Calculated properties

Ba(ClO<sub>4</sub>)<sub>2</sub>·3H<sub>2</sub>O(10-12) slab (space group P6<sub>3</sub>/m, #176), O (out of OH<sub>2</sub>) termination above OH (out of ClO<sub>3</sub>H), ClO<sub>2</sub> (out of ClO<sub>3</sub>H), O, 2 O, 2 H (out of OH<sub>2</sub>) and Cl, from the bulk band edges
functional: r²SCAN
electron affinity χ: 2.06 eV

K<sub>2</sub>TiO<sub>3</sub> (space group Cmcm, #63), substitutional fluorine impurity at the oxygen site, site multiplicity 8, Wyckoff letter e, coordinates 0.37 0 0
functional: r²SCAN with HSE06 band edges
N<sub>unpaired</sub> (q = +1): 0.00
N<sub>unpaired</sub> (q = 0): 1

delafossite AgAlO<sub>2</sub> (space group R-3m, #166), substitutional carbon impurity at the oxygen site
functional: DD-RSH-CAM
remark: further charges may be stable
ε(+4/+1) − E<sub>v</sub>: 0.66 eV
E<sub>c</sub> − ε(+4/+1): 2.83 eV
ε(+1/0) − E<sub>v</sub>: 1.18 eV
E<sub>c</sub> − ε(+1/0): 2.32 eV
ε(0/-1) − E<sub>v</sub>: 3.01 eV
E<sub>c</sub> − ε(0/-1): 0.49 eV

C<sub>3</sub>H<sub>4</sub>CuN<sub>3</sub>S (space group P2<sub>1</sub>/c, #14)
functional: r²SCAN+rVV10
E_above_hull: 212 meV atom⁻¹
atomization energy per atom: 4.52 eV per atom
density: 2.51 g cm⁻³

Ba<sub>5</sub>Si<sub>2</sub>N<sub>6</sub>(001) slab (space group P2<sub>1</sub>2<sub>1</sub>2<sub>1</sub>, #19), Ba termination above BaN
functional: r²SCAN
remark: The ionisation energy lies outside the usual range, so it may be wrong
perpendicular relaxation of the outermost barium atoms away from the slab's central plane: -0.01 Å

HfGeO<sub>4</sub>(110) slab (space group I4<sub>1</sub>/a, #88), O termination above O and HfGe, from the bulk band edges
functional: r²SCAN
electron affinity χ: 2.91 eV

VS3 (space group P21/m)
functional: r²SCAN+rVV10
magnetic moment: 0.03 Bohr magnetons per atom

polar orthorhombic HfO<sub>2</sub> (space group Pca2<sub>1</sub>, #29), Ta<sub>i</sub> diffusion, q=+2, unpaired electrons: 1
functional: r²SCAN
remark: r2SCAN's barrier changed by +0.33 eV from the smaller supercell to the larger, so it may not be converged in the cell's size
migration barrier along [0 0 1]: 2.31 eV
E<sub>m</sub> in the (0 1 0) plane (upper bound): 2.40 eV